## amorphous 92.5SiO₂·7.5B₂O₃
r2SCAN with HSE06's shift results
remark: a learned potential made the glass
computed Tauc gap: 8.40 eV
refractive index at 633 nm: 1.460

## amorphous 46Bi₂O₃·29.2TiO₂·24.8PbO
r2SCAN+rVV10 results
remark: a learned potential made the glass
density: 7.841 g/cm³
Young's modulus: 49.3 GPa
mean coordination of the cations: 5.02
mean bond length: 2.225 Å
formation energy: -1.76 eV/atom

## amorphous 26.8Ta₂O₅·42.3TiO₂·14.1Bi₂O₃·16.9ZrO₂
r2SCAN+rVV10 results
remark: a learned potential made the glass
density: 6.781 g/cm³
Young's modulus: 101 GPa
mean coordination of the cations: 5.88
mean bond length: 2.063 Å
formation energy: -2.94 eV/atom

## amorphous Ge₂₆Te₄₅S₂₉
r2SCAN with HSE06's shift results
remark: a learned potential made the glass
refractive index at 1550 nm: 3.452

## amorphous Ge₁₅Sb₂₃Se₆₂
r²SCAN results
remark: a learned potential made the glass
static dielectric constant: 16.2

## amorphous 66.7SiO₂·14.7B₂O₃·12Y₂O₃·6.7Al₂O₃
r2SCAN with HSE06's shift results
remark: a learned potential made the glass
computed Tauc gap: 6.62 eV
refractive index at 633 nm: 1.585

## amorphous 42.9Al₂O₃·48.6MgO·8.6TiO₂
r²SCAN results
remark: a learned potential made the glass
computed gap with tail states: 3.51 eV

## amorphous Si95B5 oxynitride with 20% N
r2SCAN+rVV10 results
remark: a learned potential made the glass
density: 2.349 g/cm³
Young's modulus: 88.1 GPa
mean coordination of the cations: 3.92
mean bond length: 1.642 Å
formation energy: -2.47 eV/atom